scalar-relativistic LDA predicts that a single gas-phase pair of neutral Ni and Ga atoms (lowest electronic state found, head-on collision, by centre-of-mass energy) (remark: not checked against measurements) has a distance of closest approach r0 at E = 1000 eV of 0.545 Å and a distance of closest approach r0 at E = 3000 eV of 0.3858 Å.
scalar-relativistic MP2 gives a single gas-phase pair of neutral Si and Mo atoms (lowest electronic state found, head-on collision, by centre-of-mass energy) (remark: not checked against measurements) a distance of closest approach r0 at E = 1 eV of 1.752 Å, a distance of closest approach r0 at E = 3 eV of 1.656 Å, a distance of closest approach r0 at E = 10 eV of 1.482 Å, a distance of closest approach r0 at E = 100 eV of 1.009 Å, a distance of closest approach r0 at E = 300 eV of 0.759 Å and a distance of closest approach r0 at E = 1000 eV of 0.520 Å.
scalar-relativistic ωB97M-V predicts that a single gas-phase pair of neutral N and Na atoms (lowest electronic state found, head-on collision, by centre-of-mass energy) (remark: not checked against measurements) has a distance of closest approach r0 at E = 1000 eV of 0.2771 Å and a distance of closest approach r0 at E = 3000 eV of 0.1524 Å.
scalar-relativistic MP2 predicts that a single gas-phase pair of neutral La and Hf atoms (lowest electronic state found, head-on collision, by centre-of-mass energy) (remark: not checked against measurements; lacks spin-orbit coupling, which matters here) has a distance of closest approach r0 at E = 30 eV of 1.527 Å and a distance of closest approach r0 at E = 100 eV of 1.251 Å.